Computed values

When the Mg–Zn antisite pair in rhombohedral MgZnSe₂ (R3m) (charge: 0) is calculated with r²SCAN+rVV10, the energy to exchange two nearby atoms is -0.09 eV.
We ran r²SCAN with HSE06 band edges on the point defect Pbᵢ in monoclinic PTO (PbTiO₃) (C2/c) (remark: further charges may be stable) and found that its unpaired electrons (charge +4) is 0.00, its unpaired electrons (charge +3) is 1, its unpaired electrons (charge +2) is 0.00, its unpaired electrons (charge +1) is 1, its unpaired electrons (charge 0) is 0.00 and its unpaired electrons (charge -2) is 0.00.
We ran DD-RSH-CAM on the point defect Hᵢ in cubic CdZn₃Se₄ (P-43m) and found that its transition level above valence band (+1/-1) is 2.08 eV and its transition level below conduction band (+1/-1) is 0.63 eV.
We ran r²SCAN+U on monoclinic Ca₅VO₆ (C2/m) and found that its net magnetic moment is 0.0 μB/atom.
We ran r²SCAN on the (100) monoclinic IrSiTe surface (P2₁/c) (terminated by Te over Ir) and found that its surface energy is 0.8 J/m2.
When the (210) surface of PdAsSe (P213) (ending in As over As and 2 Pd) is calculated with r²SCAN, the surface energy is 0.8 J/m2.
When interstitial Ni (Niᵢ) diffusion in hexagonal lanthana (neutral) is calculated with HSE06, the migration barrier (within the (0 0 1) plane) is 0.82 eV.
When the (101) tetragonal BaCa₃Zn₂ surface (P4mm) (terminated by Zn over Zn and BaCa) is calculated with r²SCAN, the work function is 3.1 eV.
We ran r²SCAN on the (001) monoclinic Sc₄PSe₂S surface (P2/m) (terminated by half a plane of Se over 2 Sc) and found that its tensile surface stress averaged over directions is 1.1 N/m.
We ran r²SCAN with HSE06 band edges on the point defect Beᵢ in tetragonal ZnBeSe₂ (I-42d) (remark: further charges may be stable) and found that its transition level above valence band (+2/0) is 2.39 eV, its transition level below conduction band (+2/0) is 1.22 eV, its transition level above valence band (0/-2) is 2.97 eV and its transition level below conduction band (0/-2) is 0.64 eV.
When the (001) tetragonal SFRO surface (terminated by half a plane of Sr₂O₂ over FeReO₄) is calculated with r²SCAN, the outer atoms move out from slab middle (O) is -0.01 Å and the outer atoms move out from slab middle (Sr) is -0.40 Å.
When Y_Zr-Sc_Hf in monoclinic HZO (HfZrO₄) (Pc) (atomically ordered alloy) is calculated with r²SCAN, the transition level above valence band (0/-2) is 0.19 eV.
When the (110) monoclinic Ni₅O₈ surface (C2/m) (terminated by O over O and Ni, from the bulk band edges) is calculated with r²SCAN+U, the ionization energy is 6.6 eV.
We ran r²SCAN on a random solid solution of V₀.₂₅Ti₀.₇₅N (Fm-3m) and found that its mean nearest neighbour distances (V–N) is 2.11 Å and its mean nearest neighbour distances (Ti–N) is 2.11 Å.
We ran r²SCAN on the (011) orthorhombic Y₆PdZn₅ surface (Immm) (terminated by half a plane of Pd over Y) and found that its tensile surface stress averaged over directions is 0.4 N/m.
When the (01-1) triclinic K₂CdCr₂O₈·2H₂O surface (P-1) (terminated by KH over O, from the bulk band edges) is calculated with r²SCAN, the electron affinity is 3.0 eV.
When the (100) face of lammerite (copper arsenate) (terminated by Cu over half a plane of O and O) is calculated with r²SCAN, the moment within spheres of topmost atoms (Cu) is 0.63 μB.
We ran r²SCAN on the (110) C15 HfW₂ surface (Fd-3m) (terminated by half a plane of W over HfW) and found that its work function is 3.9 eV.
When a dilute V solute in Cu7Ag (Fm-3m) is calculated with r²SCAN (remark: it replaces Ag), the heat of solution at saturation is 0.17 eV, the change of volume is -2.3 Å³ per solute atom and the solute moment is 2.0 μB.
We ran r²SCAN+rVV10 on the (0001) face of rhombohedral tantalum diselenide (TaSe₂) (R-3m) (terminated by Se over Ta) and found that its surface energy is 0.2 J/m2.
We ran r²SCAN+rVV10 with HSE06 band edges on the point defect C_P in tetragonal MgHgSn₂P₄ (I-4) (optimal growth conditions for forming the defect) and found that its formation energy with Fermi level in mid gap is 2.76 eV.
When the point defect V_Hf in monoclinic CsAgHfTe₃ (P2₁/m) (optimal growth conditions for forming the defect) is calculated with r²SCAN+rVV10 with HSE06 band edges, the formation energy with Fermi level at valence band top (charge 0) is 1.76 eV, the formation energy with Fermi level at valence band top (charge -1) is 2.06 eV and the formation energy with Fermi level at valence band top (charge -4) is 4.01 eV.
We ran r²SCAN on the (101) surface of Sr3TiRuO7 (I4mm) (ending in half a plane of O over RuO, O and Sr) and found that its work function is 4.0 eV.
When the point defect C_P in rhombohedral YZnPO (R-3m) is calculated with HSE06, the transition level above valence band (0/-1) is 0.02 eV and the transition level below conduction band (0/-1) is 2.02 eV.
We ran r²SCAN+rVV10 with HSE06 band edges on the point defect Mg_Ga in orthorhombic Ba₂YGaTe₅ (Cmc2₁) (optimal growth conditions for forming the defect) (remark: further charges may be stable) and found that its formation energy with Fermi level in mid gap is 0.15 eV.
When the point defect N_Ga in hexagonal Ca₆GaN₅ (P6₃/mcm) is calculated with r²SCAN with HSE06 band edges (remark: further charges may be stable), the transition level above valence band (+2/+1) is 1.53 eV, the transition level below conduction band (+2/+1) is 0.10 eV, the transition level above valence band (+1/0) is 1.60 eV and the transition level below conduction band (+1/0) is 0.03 eV.
When the point defect V_Ga× in CrB-type ScGa (Ga-rich limit) is calculated with r²SCAN, the unrelaxed formation energy is 2.40 eV and the change of net moment is 1.4 μB.
We ran HSE06 on monoclinic W(BO₃)₂ (C2/m) and found that its calculated layer band gap is 3.01 eV.
When tetragonal antimony oxysulfide (Sb₂OS₂) (P4/nmm) is calculated with r²SCAN+rVV10, the layer electron affinity is 4.14 eV, the layer thickness between outermost nuclei is 10.34 Å, the layer strain when freed is -0.2 %, the layer spacing in the crystal is 13.54 Å and the shortest contact between layers is 3.41 Å.
We ran r²SCAN with HSE06 band edges on the point defect N_Ga in monoclinic Ga₃AlN₄ (Pm) (1b site (0.0, 0.5, 0.5)) (remark: further charges may be stable) and found that its transition level above valence band (+2/+1) is 0.81 eV, its transition level below conduction band (+2/+1) is 2.91 eV, its transition level above valence band (+1/0) is 2.01 eV, its transition level below conduction band (+1/0) is 1.71 eV, its transition level above valence band (0/-1) is 2.46 eV and its transition level below conduction band (0/-1) is 1.25 eV.
We ran r²SCAN on Al on Ge's site next to As on Ge's site in diamond-cubic Ge (Fd-3m) and found that its lowest energy found relative to the nearest pair (charge 0, 4.01 Å apart) is 0.36 eV, its lowest energy found relative to the nearest pair (charge 0, 4.71 Å apart) is 0.41 eV and its lowest energy found relative to the nearest pair (charge 0, 5.68 Å apart) is 0.43 eV.
We ran DD-RSH-CAM on the point defect V_O in rhombohedral Sr₇Hf(BO₃)₆ (R-3) (frac. coords [0.01, 0.74, 0.8], Wyckoff symbol 18f) and found that its transition level above valence band (+2/+1) is 4.59 eV, its transition level below conduction band (+2/+1) is 3.69 eV, its transition level above valence band (+1/0) is 4.99 eV, its transition level below conduction band (+1/0) is 3.30 eV, its transition level above valence band (0/-1) is 7.42 eV and its transition level below conduction band (0/-1) is 0.86 eV.